When the vacancy-aluminum pair (V_C–Al_Si) in 4H-carborundum in P63mc (4H polytype, charge -2, spin 1/2, on the hexagonal site of Si and the quasi-cubic site of C, about Cs symmetry, nucleus: C with 4 Si at 1.89 to 1.90 Å, 4.82 Å from the atom with the most spin, mean of 2 alike) is calculated with r²SCAN on HSE06 geometries (remark: in a test radical the isotropic part was over 25% off the all-electron value), the isotropic ¹³C hyperfine coupling constant is 2.83 MHz and the b(¹³C) (where A∥ = a + 2b) is 0.26 MHz. When a carbon dopant on an oxygen site in hexagonal lanthanum sesquioxide in P-3m1 (charge -1, spin 1/2, on the O site with 6 La at a mean 2.73 Å, about D3d symmetry, nucleus: C with 6 La at 2.73 to 2.74 Å, part of the defect and with the most spin) is calculated with DD-PBE0 on HSE06 geometries, the isotropic ¹³C hyperfine coupling constant is 16.0 MHz, the b(¹³C) (where A∥ = a + 2b) is 55.4 MHz and the Voronoi spin population of the atom is 0.795 electrons. When B on C's site next to a vacancy of C in C in Fd-3m (charge 0, spin 1/2, about Cs symmetry, nucleus: C with 3 C at 1.49 to 1.51 Å, with the most spin, mean of 2 alike) is calculated with r²SCAN on HSE06 geometries (remark: may be spin-contaminated; in a test radical the isotropic part was over 25% off the all-electron value), the isotropic ¹³C hyperfine coupling constant is 223 MHz and the b(¹³C) (where A∥ = a + 2b) is 55.7 MHz. When the carbon-platinum pair (C_i–Pt_Si) in c-elemental silicon (charge +1, spin 1/2, about Cs symmetry, nucleus: C with 3 Si at 1.81 to 1.84 Å, part of the defect and with the most spin) is calculated with r²SCAN on HSE06 geometries (remark: in a test radical the isotropic part was over 25% off the all-electron value), the isotropic ¹³C hyperfine coupling constant is 102 MHz and the b(¹³C) (where A∥ = a + 2b) is 49.9 MHz.